Q: What does B2GP-PLYP-D3(BJ)//ωB97X-D3(BJ) give for dissociative ionization of gas-phase FeO(OH) by electron impact to give Fe(OH)⁺ + O + 2e⁻ (remark: not checked against measurements; a ground state's spin is unsure)?
A: The 0 K thermochemical threshold energy is 12.05 eV.